First-principles data

formula	space group	case	theory	frequency ω at which the normalized cumulative κ_L of 100 nm grains reaches 50% [cm⁻¹]	frequency ω at which the normalized cumulative κ_L of 100 nm grains reaches 90% [cm⁻¹]
Sr2CoSi2O7	P-421m	at 300 K	r²SCAN+U	58	194